First-principles data

## orthorhombic Ti2SiGe in Pmmm, #47, neutral vacant Ge site (Va_Ge), supercell of 32 atoms
DFT (PBEsol) results
density of states within about 0.4 eV of the Fermi level: 0.744 states/eV per atom

## ZrTaB2 in R-3m, neutral Zr-on-Ta antisite, 28-atom cell
DFT (PBE) results
density of states within about 0.4 eV of the Fermi level: 0.370 states/eV per atom

## trigonal SrMgCuSb2 in P3m1, #156, Te substitutional on Sb (Te_Sb) (next to 1 Cu and 3 Mg), substitution level 1/12
DFT (PBE) results
density of states within about 0.4 eV of the Fermi level: 0.361 states/eV per atom

## Li2AgP in P63/mmc, Mn substituting for Ag, 1 in 6
DFT (PBEsol) results
density of states within about 0.4 eV of the Fermi level: 0.196 states/eV per atom
spin polarisation near the Fermi level: -53.85 %
net spin moment of the cell: 4.02 μB
largest spin moment on one atom: 3.427 μB

## orthorhombic TaTi3Si4 in Pmmm, #47, As substitutional on Si (As_Si) (site 2 of 2), with 25% arsenic
DFT (PBEsol) results
density of states within about 0.4 eV of the Fermi level: 0.564 states/eV per atom

## tetragonal HfTaB2 in P4/mmm, #123, Si substitutional on B (Si_B) (next to 4 Hf and 2 Ta), substitution level 1/16
DFT (r2SCAN) results
density of states within about 0.4 eV of the Fermi level: 0.310 states/eV per atom

## cubic Ta6InPb in Pm-3, #200, neutral In on the Pb site (In_Pb), supercell of 32 atoms
AM05 results
remark: doubtful
density of states within about 0.4 eV of the Fermi level: 1.139 states/eV per atom

## HfSSe in P-6m2, As substituting for Se, 1 in 8
PBE+D3(BJ) results
remark: doubtful
density of states within about 0.4 eV of the Fermi level: 0.298 states/eV per atom

## monoclinic Zr4Ti2NbMoSi8 in Cm, #8
DFT (PBE) results
density of states within about 0.4 eV of the Fermi level: 0.487 states/eV per atom
energy of mixing from Zr2TiMoSi4 and Zr2TiNbSi4 in the Pm structure: 0.843 meV/atom

## MnP-type nickel monosilicide, Fe substitutional on Ni (Fe_Ni), substitution level 1/16
DFT (r2SCAN) results
density of states within about 0.4 eV of the Fermi level: 0.273 states/eV per atom

## orthorhombic HfMoSi in Pnma, #62
DFT (PBEsol) results
density of states within about 0.4 eV of the Fermi level: 0.432 states/eV per atom

## PtBiTe in P213, Cl substituting for Te, 1 in 8
DFT (r2SCAN) results
density of states within about 0.4 eV of the Fermi level: 0.402 states/eV per atom

## TaMoCo4 in F-43m
DFT (PBEsol) results
density of states within about 0.4 eV of the Fermi level: 1.621 states/eV per atom

## fcc silver, Cd at a substitutional site (Cd_Ag), substitution level 1/27
DFT (PBEsol) results
remark: doubtful
density of states within about 0.4 eV of the Fermi level: 0.286 states/eV per atom

## TiHfCN in R3m, P substituting for C, 1 in 7
DFT (PBEsol) results
density of states within about 0.4 eV of the Fermi level: 0.306 states/eV per atom

## hexagonal Ta5Si3 in P63/mcm, neutral Si vacancy, 32-atom cell
DFT (r2SCAN) results
density of states within about 0.4 eV of the Fermi level: 0.562 states/eV per atom